At the vdW-DF-cx level, an Al atom occupying an In lattice site in CsCl-type RhIn (1/16 substitution) shows an average DOS within approximately ±0.4 eV of the Fermi level of 0.512 states/eV per atom. According to PBEsol, tetragonal ZrVAg<sub>2</sub>Ga<sub>4</sub> (P4mm) has a magnetic moment of 0.1 μ_B/atom. At the MACE-MPA-0 (machine-learned potential) level, trigonal Ti<sub>6</sub>In<sub>2</sub>O (P-3m1) shows a formation energy per atom of -0.8 eV atom⁻¹. According to PBEsol, a Sn atom occupying an In lattice site in trigonal InAl<sub>5</sub>N<sub>5</sub>As (P3m1) (1/4 substitution) has an average DOS within approximately ±0.4 eV of the Fermi level of 0.097 states/eV per atom. According to r2SCAN, the (001) face of tetragonal BaPt<sub>4</sub>In<sub>6</sub> (I-42m) (10.0 Å thick film) has a work function of 4.1 eV. According to PBEsol, an Au atom occupying a Fe lattice site in cubic Fe<sub>2</sub>Al<sub>3</sub>Si (Fd-3m) (1/8 substitution) has an average DOS within approximately ±0.4 eV of the Fermi level of 0.558 states/eV per atom, a spin polarization ratio near the Fermi energy of -4.31 %, a net μ<sub>spin</sub> per cell of 1.004 Bohr magnetons and a maximum spin magnetic moment on a single atom of 0.191 Bohr magnetons. According to r2SCAN, Ta2Mo2CN3 (P3m1) has an average DOS within approximately ±0.4 eV of the Fermi level of 0.316 states/eV per atom. According to PBEsol, Mn substituting for Ni in TiRuNiAl (F-43m) (1 in 8) has a substitution energy E<sub>sub</sub> of -0.1 eV. According to optB88-vdW, tetragonal LaPdNiGe<sub>2</sub> (P4/nmm) (remark: doubtful: it includes the strain energy of another functional's geometry) has a formation energy per atom of -0.7 eV atom⁻¹. According to r2SCAN, a Zn atom occupying an Al lattice site in tetragonal Ti<sub>2</sub>WAl (P4/mmm) (1/8 substitution) has a substitution energy E<sub>sub</sub> of 0.6 eV. According to r2SCAN, the (100) face of tetragonal NaAg<sub>2</sub>Cl<sub>3</sub> (I4/mmm) (5.8 Å thick film) has an ionization energy of 5.6 eV. At the LAK level, a neutral Zn vacancy in ZnAs2 (I4122) (24-atom cell, As-rich) (remark: doubtful: it includes the strain energy of another functional's geometry) shows a formation enthalpy of 1.8 eV. According to PBEsol, a neutral Cr-on-Mo antisite in MoCr2 (P63/mmc) (36-atom cell) has an average DOS within approximately ±0.4 eV of the Fermi level of 1.333 states/eV per atom, a spin polarization ratio near the Fermi energy of 1.20 %, a net μ<sub>spin</sub> per cell of 2.857 Bohr magnetons and a maximum spin magnetic moment on a single atom of 1.795 Bohr magnetons. At the HSE06 level, neutral Ag on the Au site in trigonal Mg<sub>3</sub>AuAg<sub>2</sub> (P-3m1) (relative to the pure elements, supercell of 36 atoms) (remark: doubtful: it includes the strain energy of another functional's geometry) shows a formation enthalpy of 0.8 eV. According to PBEsol+DMFT, tetragonal CoNi<sub>3</sub> (P4/mmm) has a largest paramagnetic-state d-shell local moment at long times of 1.060 Bohr magnetons, a max. d-shell μ<sub>inst</sub> of 1.677 Bohr magnetons and a quasiparticle mass renormalization of 2.358. According to HSE06, trigonal TiNb<sub>3</sub>C<sub>2</sub>As<sub>2</sub> (P3m1) has an average DOS within approximately ±0.2 eV of the Fermi level of 0.230 states/eV per atom. At the r2SCAN level, the (110) surface of CaBi2O4 (Fdd2) (8.2 Å film) (remark: doubtful: it includes the strain energy of another functional's geometry) shows a surface energy σ of 0.3 J/m². At the r2SCAN+rVV10 level, Ru substituting for Ir in Sr2IrNi (R3m) (1 in 7) shows an average DOS within approximately ±0.4 eV of the Fermi level of 0.918 states/eV per atom, a spin polarization ratio near the Fermi energy of -14.95 %, a net μ<sub>spin</sub> per cell of 3.186 Bohr magnetons and a maximum spin magnetic moment on a single atom of 1.069 Bohr magnetons. According to rVV10, P substituting for Te (site 3 of 3) in In4Ga2Te3Se3 (P3m1) (1 in 9) has a substitution energy E<sub>sub</sub> of 0.9 eV. According to HSE06, a neutral Zn interstitial in trigonal Ca<sub>3</sub>ZnAl<sub>3</sub>Sn<sub>2</sub> (P31m) (relative to the pure elements, supercell of 27 atoms) (remark: doubtful: it includes the strain energy of another functional's geometry) has a formation enthalpy of 1.9 eV. According to SOGGA, a Ti atom occupying a Nb lattice site (next to 2 Al, 6 Mo and 6 Nb) in monoclinic Nb<sub>6</sub>Mo<sub>5</sub>Al (C2/m) (1/12 substitution) has a substitution energy E<sub>sub</sub> of -0.2 eV. At the PBEsol+D3(BJ) level, a P atom occupying a N lattice site (5-fold site) in monoclinic Li<sub>4</sub>Sr<sub>3</sub>Ge<sub>2</sub>N<sub>6</sub> (C2/m) (1/18 substitution) (remark: doubtful: it includes the strain energy of another functional's geometry) shows a substitution energy E<sub>sub</sub> of 0.7 eV. At the SevenNet-0 (machine-learned potential) level, the (100) face of tetragonal YCuBC (P4/nmm) (5.3 Å thick film) shows a surface energy σ of 1.5 J/m². According to r2SCAN+SOC, the (101) face of tetragonal Sc<sub>4</sub>WRu<sub>5</sub> (P4/mmm) (12.3 Å thick film) has a calculated band gap of 0.0 eV. At the TM level, tetragonal Pb<sub>4</sub>CdS<sub>5</sub> (I4/m) shows an average electron effective mass of 0.22 m₀. At the HISS+SOC level, a 2D form of SnTiHfS6 shows a calculated largest E<sub>g</sub> near the Fermi energy of 1.750 eV and a calculated E<sub>gap</sub> (HOMO-LUMO) of 1.750 eV. At the HISS level, the (11-20) face of rhombohedral CoRhF<sub>6</sub> (R-3) (12.4 Å thick film) shows a calculated band gap of 2.2 eV. According to HSE12s, monoclinic W<sub>2</sub>Mo<sub>3</sub>S<sub>4</sub>Se<sub>6</sub> (Cm) (remark: doubtful: the k-points may have missed a band edge, or a crossing of bands) has a calculated minimum vertical band gap of 2.010 eV. According to HSE12, monoclinic Cd<sub>3</sub>Zn<sub>3</sub>S<sub>4</sub>Se<sub>2</sub> (C2) has a calculated minimum vertical band gap of 2.601 eV and a harmonic mean of the directional hole effective masses of 0.400 m₀. At the HSE06 level, K2InGaS4 (Pc) shows a calculated band gap of 3.4 eV. At the PBEsol level, a neutral vacant Te site in tetragonal Hg<sub>2</sub>STe (I-42d) (relative to the pure elements, supercell of 32 atoms) shows a formation enthalpy of 1.4 eV. At the HSE06 level, a neutral Kr interstitial in monoclinic zinc molybdate (C2/m) (periodic cell with 24 atoms) shows a calculated largest E<sub>g</sub> near the Fermi energy of 4.773 eV and a calculated E<sub>gap</sub> (HOMO-LUMO) of 4.773 eV. When undoped ZnMoO4 (wolframite, P2/c) is measured, the band gap is 3.22 eV.